* the reaction Rh(acac)(cod)* → Rh(cod)* + acac* on Rh(111) precovered with 3.8 NH per nm², 1.57 nm² cell, acac: acetylacetonate, cod: 1,5-cyclooctadiene: harmonic transition-state theory on rev-vdW-DF2 (remark: this method missed its lab check on clean surfaces' barriers; DFT didn't follow the whole path; may be too fast, as any rise to the separated fragments isn't counted) log10 of the forward rate constant in s⁻¹ (200 °C) 9.8, log10 of the forward rate constant in s⁻¹ (300 °C) 10.5, log10 of the forward rate constant in s⁻¹ (400 °C) 10.9